First-principles data

Mg substituting for Al at the Σ3 (111)[1-10] symmetric tilt grain boundary in CsCl-type RuAl, 6.49 solute atoms per nm² / LAK + Landauer transport (remark: the same calculation in r2SCAN missed its lab check on pure metals' clean boundaries; may not be converged) / additional specific resistance due to the solute: -0.39 fΩ m² / Sharvin-corrected specific resistance: 1.14 fΩ m² / electron reflection coefficient R (mean): 61.3 % / Landauer conductance divided by cross-sectional area: 0.5362 ×10¹⁵ S/m²
Sn at the Σ3 (111)[1-10] symmetric tilt grain boundary (coherent twin) in fcc Ir, substituting for Ir, 1.3 solute atoms per nm² / r2SCAN + Landauer transport (remark: this method missed its lab check on pure metals' clean boundaries; may not be converged) / additional specific resistance due to the solute: 0.101 fΩ m² / Sharvin-corrected specific resistance: 0.199 fΩ m² / electron reflection coefficient R (mean): 27.4 % / Landauer conductance divided by cross-sectional area: 1.375 ×10¹⁵ S/m²